ordered Mg₀.₇₅Cd₀.₂₅Te in P4̄3m, germanium dopant on a magnesium site, ordered alloy, chemical potentials referenced to the elemental phases by HSE06 (remark: not checked against measurements) -> formation energy with Fermi level in mid gap 2.79 eV, most stable charge with Fermi level in mid gap 0.00 e, formation energy with Fermi level at valence band top (charge +2) 0.93 eV, formation energy with Fermi level at valence band top (charge +1) 1.69 eV, formation energy with Fermi level at valence band top (charge 0) 2.79 eV
reaction CCCH₂CHC(O)O* + O* → CCCH₂CC(O)O* + OH* on the Ir(100) surface by optB88-vdW//rev-vdW-DF2 (remark: not checked against measurements) -> reaction energy (each species adsorbed separately) -0.19 eV
single Nb atom on freestanding 1H-WS₂ monolayer with two adjacent S vacancies in the top S layer, at the energy maximum along the penetration reaction coordinate by r2SCAN+rVV10 -> deformation energy of the sheet 3.73 eV
the reaction Ta(NH2)Cp(CO)3* → TaCp(CO)3* + NH2* on N-terminated ε-TaN(10-11) by harmonic transition-state theory on r2SCAN+rVV10//rev-vdW-DF2 (remark: the same calculation in rev-vdW-DF2 missed its lab check on barriers) -> log10 of the forward rate constant in s⁻¹ (200 °C) 12.7, log10 of the forward rate constant in s⁻¹ (300 °C) 12.7, log10 of the forward rate constant in s⁻¹ (400 °C) 12.7, log10 of the backward rate constant in s⁻¹ (300 °C, per site at unit coverages) -4.4
monoclinic ZrO₂ in P2₁/c, silicon–titanium complex (Si_Zr–Ti_Zr), charge state +1, total spin 1/2, approximate point group C1 by r2SCAN on HSE06 geometries (remark: a lower, rearranged state exists) -> net spin on all the O atoms 1.02 electrons, net spin on all the Si atoms -0.01 electrons, net spin on all the Ti atoms 0.00 electrons, net spin on all the Zr atoms -0.02 electrons
uncovered (0001) face of ruthenium, band of the antisymmetric N-C stretch of CH3 bonded to N (mixed with the rock of CH3 bonded to N; one mode per cell) at the reacting site before the step SiMe3* → SiMe2* + Me* (earlier: SiMe3(NMe2) dissociates at its bond to NMe2), lateral cell size 1.0 nm² by PBEsol -> mean length of the stretching bonds 1.456 Å
shorted metal/Zn₀.₆₇Mg₀.₃₃O/metal structure ((0001)-oriented wurtzite film, Ru(0001) electrodes), 8 cation planes thick, ordered alloy with zigzag chains of the rarer cation, hcp Ru strained to fit the film, abrupt single-domain model, planes counted from the interface that the polarization points away from by r2SCAN+rVV10 (remark: not checked against measurements) -> out-of-plane polar cation-anion offset in cation plane 7 0.63 Å, out-of-plane polar cation-anion offset in cation plane 8 0.69 Å
bare Cu(111), C atom (in C10H14CuO4; bonded to O and 2 C; one of 4 alike) of the adsorbed product of the step Cu(acac)2 → Cu(acac)* + acac*, coverage 1.14 per nm² by RPBE ΔSCF on r2SCAN+rVV10 geometries (remark: not checked against measurements; the product may have lower forms) -> core-level C 1s binding-energy shift (relative to C bonded to 4 H in gaseous CH4, after adding the adsorbate-free surface's work function) -0.50 eV
OH-terminated anatase TiO₂(001) (4.7 terminal OH nm⁻²), N atom (in C12H30N3Ti; bonded to 2 C and Ti; one of 3 alike) of the adsorbed product of the step O-H* + Ti(NEt2)4 → O-Ti(NEt2)3* + HNEt2, 0.78 nm⁻² coverage by r2SCAN ΔSCF on r2SCAN+rVV10 geometries (remark: its lab check passed, but had no case like this; the real surface's full reconstruction is left out; the product may have lower forms) -> core-level N 1s binding energy (from the vacuum level of the adsorbate-free surface, calibrated to one measured line) 402.65 eV
OH/H-terminated Ge(100)-(2×1) (one of each per dimer, all OH on the same side of the dimer row), C atom (in C4H13N2Si; bonded to 3 H and N; one of 4 alike) of the adsorbed product of the step O-H* + SiH(NMe2)3 → O-SiH(NMe2)2* + HNMe2, 0.78 nm⁻² coverage by HSE06 ΔSCF on r2SCAN+rVV10 geometries (remark: not checked against measurements; the product may have lower forms) -> core-level C 1s binding-energy shift (relative to C bonded to 3 H and N in gaseous SiH(NMe2)3) -0.55 eV
splitting of an adsorbed CN species into atomic C and atomic N, both adsorbed on Rh(100) by r2SCAN+rVV10//rev-vdW-DF2 (remark: not checked against measurements) -> reaction energy (each species adsorbed separately) -0.61 eV
reaction Ni(dmap)2(g) + 2 SiH(CH3)3(g) → Ni(s) + 2 Si(CH3)3(OCH(CH2N(CH3)2)(CH3))(g) + H2(g), dmap: 1-dimethylamino-2-propoxide by optB88-vdW//rev-vdW-DF2 (remark: this method missed its lab check, putting depositions too far uphill) -> electronic reaction energy -2.32 eV, reaction free energy with each gas at 1 bar (200 °C) -2.46 eV, reaction free energy with each gas at 1 bar (300 °C) -2.49 eV, reaction free energy with each gas at 1 bar (400 °C) -2.52 eV